Computed values

1. V₂CaO₄ in C222₁, (130) surface, top layer CaO, then 2 O: r²SCAN+U Δz of surface O (positive away from the slab center) 0.15 Å, Δz of surface Ca (positive away from the slab center) -0.04 Å
2. YSc3O6 in P21/m, self-trapped hole: r2SCAN meta-GGA self-trapping energy 0.32 eV, trap level above the valence band edge 1.44 eV, distortion energy E_dist 1.12 eV
3. Hf₃Sr₂O₈ in C2/m, (311̄) surface, top layer 2 O, then Hf, from the bulk band edges: r2SCAN meta-GGA ionization potential (IP) 6.56 eV
4. Zn₂P₂S₆ in C2/m, substitutional N on the S site, 8j site at (0.25, 0.33, 0.25): r²SCAN+rVV10 with HSE06 band edges (remark: further charges may be stable) transition level (+/-) above Ev 0.53 eV, transition level (+/-) below Ec 2.65 eV
5. Bi₃B₅O₁₂ in Pnma, substitutional Ce on the Bi site, 8d site (0.01, 0.51, 0.6): r²SCAN+rVV10 with HSE06 band edges number of unpaired electrons in the +1 charge state 0.00, number of unpaired electrons in the 0 charge state 1, number of unpaired electrons in the -1 charge state 2
6. monoclinic ZrO₂ in P2₁/c, substitutional C on the O site, 4e (0.43, 0.17, 0.66): r²SCAN with HSE06 band edges (remark: further charges may be stable) double acceptor level (-/2-) above Ev 3.34 eV, double acceptor level (-/2-) below Ec 1.87 eV
7. ordered Cd₀.₈Zn₀.₂Se in R3m, (112̄0) surface, top layer Cd₄ZnSe₅, then Cd₄ZnSe₅, from the bulk band edges: HSE06 hybrid DFT ionization potential (IP) 6.20 eV
8. Ge-I, O at an interstitial site: HSE06 hybrid DFT total spin moment for q = 0 0 μ_B
9. Sr₅Si₃ in I4/mcm, (001) surface, top layer 2 Sr, then SrSi₂: r2SCAN meta-GGA WF 2.87 eV
10. Fe₀.₀₈₃Bi₁.₉₁₇S₃ in Pnma, statistically disordered mixed crystal: r²SCAN+rVV10 E_f -0.44 eV atom⁻¹
11. baddeleyite-type HfO₂, Cu–N defect pair (Cuᵢ–N_O): HSE06 hybrid DFT (remark: the host may rearrange around N_O–Cu_i(+6); N_O–Cu_i(+6) may not be converged; the host may rearrange around N_O(+6); N_O(+6) may not be converged) binding energy of the complex (Fermi level at the host's own trapped hole's level, isolated defects minus complex) -2.55 eV
12. Al₄InAgTe₈ in C2, (001) surface, top layer Te, then AgAl and, on the other side, top layer Te, then Al, Te, Te and InAl: r²SCAN+rVV10 averaged surface energy E_surf 0.50 J/m2, average of the principal surface stresses (mean of both faces, tension positive) 0.2 N/m
13. Ba2GeTe2S2 in P21/m, (001) surface, ending in Ba over Te and 2 S, from the bulk band edges: HSE06 hybrid DFT electron affinity 2.32 eV
14. Heusler AlVCo₂, (100) surface, top layer half a layer of Co, then VAl: r2SCAN meta-GGA WF 4.30 eV
15. Zn₂PdCa₂ in Immm, (001) surface, top layer Ca, then PdZn₂: r2SCAN meta-GGA E_surf 0.63 J/m2
16. GdOF in R3̄m, (011̄2) surface, top layer OF, then Gd: r2SCAN meta-GGA E_surf 0.81 J/m2
17. CrYbO₃ in Pnma, (100) surface, top layer 2 O, then Yb, from the bulk band edges: r2SCAN meta-GGA ionization potential (IP) 5.07 eV
18. Ge₇F₁₆ in Cc: r²SCAN+rVV10 rigid-layer exfoliation energy 127.3 meV/Å², interlayer d-spacing of the bulk 8.88 Å, minimum interatomic separation between neighbouring layers 2.70 Å
19. ordered GeSe₀.₇₅S₀.₂₅ in P1̄, substitutional Zr on the Ge site, on the 2i (0.24, 0.62, 0.62) site: r²SCAN+rVV10 with HSE06 band edges (remark: further charges may be stable) double donor level (2+/+) above Ev 0.55 eV, double donor level (2+/+) below Ec 0.90 eV
20. diamond cubic Si, Te–C defect pair (Te_Si–C_Si): HSE06 hybrid DFT donor level (+/0) above Ev 0.52 eV, donor ionization energy (+/0) 0.62 eV
21. Cd7ZnTe8 in F-43m, (210) surface, ending in half a plane of Cd over Te: r²SCAN+rVV10 averaged surface energy E_surf 0.57 J/m2, offset of occupied surface levels above the VB edge 0.71 eV, average of the principal surface stresses (mean of both faces, tension positive) 0.2 N/m
22. NH₄AlF₄ in P4₂/mbc, (100) surface, top layer F, then H: r²SCAN+rVV10 calculated electronic band gap of the surface 7.19 eV
23. HoPt2 in Fd-3m, (100) surface, ending in half a plane of Ho over 2 Pt: r2SCAN meta-GGA E_surf 1.60 J/m2
24. Fe₂Rb₄S₅ in P1̄, (001) surface, top layer S, then Rb: r²SCAN+rVV10 direction-averaged surface stress (tensile positive) 0.3 N/m